Calculated properties

We ran HSE06 ΔSCF on r2SCAN+rVV10 geometries on a Ga atom (bonded to 3 C, and to O of the surface) of intact adsorbed GaMe3 on clean m-HfO2(-111) (surface coverage 0.76 nm⁻²) (remark: its lab check passed, but had no case like this; its calibration, in a metal, may not carry over) and found that its gallium 2p3/2 ionisation energy referred to the adsorbate-free surface's vacuum level after calibration against a single measured line is 1121.35 eV.

When a surface Ga atom (bonded to 4 O, and to Cl of the adsorbate; 2.1 Å below the adsorbate-free surface's top heavy atom) beside intact adsorbed TiCl4 on bare amorphous InGaZnO4 substrate (surface coverage 0.86 nm⁻²) is calculated with HSE06 ΔSCF on r2SCAN+rVV10 geometries (remark: its lab check passed, but had no case like this; one small patch, and a learned potential made the glass; its calibration, in a metal, may not carry over), the gallium 2p3/2 ionisation energy referred to the adsorbate-free surface's vacuum level after calibration against a single measured line is 1123.77 eV.

We ran PBEsol ΔSCF on r2SCAN+rVV10 geometries on clean GaN(10-10) (remark: its lab check passed, but had no case like this; its calibration, in a metal, may not carry over) and found that its Ga 2p3/2 core ionization energy at an interior site around 5 Å deep (from the vacuum level, calibrated to one experimental peak) is 1121.49 eV.

When a Ga atom (in C2H8GaHfO3; bonded to 2 O and 2 C) of the adsorbed product of the step Hf-O-H* + GaMe3 → Hf-O-GaMe2* + CH4 (earlier: HfCl4 binds at O-H and loses Cl as HCl, then H2O replaces the grafted group's Cl with OH, releasing HCl (three times)) on hydroxylated α-cristobalite SiO2(101) (single silanols, 4.9 OH/nm²) (surface coverage 0.61 nm⁻²) is calculated with r2SCAN ΔSCF on r2SCAN+rVV10 geometries (remark: its lab check passed, but had no case like this; its calibration, in a metal, may not carry over; the product may have lower forms), the gallium 2p3/2 ionisation energy referred to the adsorbate-free surface's vacuum level after calibration against a single measured line is 1122.86 eV.

When a Ga atom (bonded to 3 C, and to O of the surface) of intact adsorbed GaMe3 on dimerized Si(100) (2×1) fully covered by OH/H pairs, one per dimer, with the OH groups in line along one side of the row (surface coverage 0.85 nm⁻²) is calculated with HSE06 ΔSCF on r2SCAN+rVV10 geometries (remark: its lab check passed, but had no case like this; its calibration, in a metal, may not carry over), the gallium 2p3/2 ionisation energy referred to the adsorbate-free surface's vacuum level after calibration against a single measured line is 1120.89 eV.

When a surface Ga atom (bonded to 3 As, and to O of the adsorbate; 0.5 Å below the adsorbate-free surface's top heavy atom; one of 2 alike) beside the adsorbed product of the step MoO2Cl2 → MoO2Cl* + Cl* on clean GaAs(110) (surface coverage 0.74 nm⁻²) is calculated with HSE06 ΔSCF on r2SCAN+rVV10 geometries (remark: its lab check passed, but had no case like this; its calibration, in a metal, may not carry over; the product may have lower forms), the gallium 2p3/2 ionisation energy referred to the adsorbate-free surface's vacuum level after calibration against a single measured line is 1121.93 eV.

When a Ga atom (in C2H5Ga; bonded to C, and to 3 Ru of the surface) of reacted GaEt3 (split into C2H5Ga (on Ru) and 2 × C2H5 (on Ru)) on adsorbate-free Ru (0001) facet (surface coverage 0.99 nm⁻²) is calculated with PBEsol ΔSCF on r2SCAN+rVV10 geometries (remark: its lab check passed, but had no case like this; its calibration, in a metal, may not carry over; other products may be lower), the Ga 2p3/2 binding energy (referenced to the Fermi level, calibrated to one measured line) is 1115.95 eV.

We ran PBEsol ΔSCF on r2SCAN+rVV10 geometries on a surface Ga atom (bonded to 4 O, and to N of the adsorbate; 1.8 Å below the adsorbate-free surface's top heavy atom) beside the adsorbed product of the step OH* + aniline → NHPh* + H2O on hydroxylated β-Ga2O3(010) surface with 5.8 terminal and 5.8 bridging OH groups per nm² (surface coverage 0.73 nm⁻²) (remark: its lab check passed, but had no case like this; its calibration, in a metal, may not carry over; the product may have lower forms) and found that its gallium 2p3/2 ionisation energy referred to the adsorbate-free surface's vacuum level after calibration against a single measured line is 1121.99 eV.

We ran RPBE ΔSCF on r2SCAN+rVV10 geometries on a Ga atom (bonded to 6 O) of gaseous tris(acetylacetonato)gallium (Ga(acac)3) (in the isolated-molecule limit) (remark: its lab check passed, but lacked some of these elements; its calibration, in a metal, may not carry over) and found that its Ga 2p3/2 binding energy (referenced to the vacuum level, calibrated to one measured line) is 1122.35 eV.

When a Ga atom (bonded to 3 C) of gaseous triisopropylgallium (Ga(iPr)3) (in the isolated-molecule limit) is calculated with r2SCAN ΔSCF on r2SCAN+rVV10 geometries (remark: its lab check passed, but lacked some of these elements; its calibration, in a metal, may not carry over), the Ga 2p3/2 binding energy (referenced to the vacuum level, calibrated to one measured line) is 1122.53 eV.

When a Ga atom (bonded to 3 C, and to Ni and 2 Al of the surface) of intact adsorbed GaEt3 on clean NiAl(110) (surface coverage 1.08 nm⁻²) is calculated with RPBE ΔSCF on r2SCAN+rVV10 geometries (remark: its lab check passed, but had no case like this; its calibration, in a metal, may not carry over; at best metastable, as a reacted form is lower), the Ga 2p3/2 binding energy (referenced to the Fermi level, calibrated to one measured line) is 1115.98 eV.